DFT results

1. La₆PAs₅ [C2/m]: PET-MAD-S 1.6 (machine-learned potential) formation energy -1.8 eV per atom
2. CoPd₄Ni₂Cu [P4mm]: r²SCAN net magnetization 0.6 μB/atom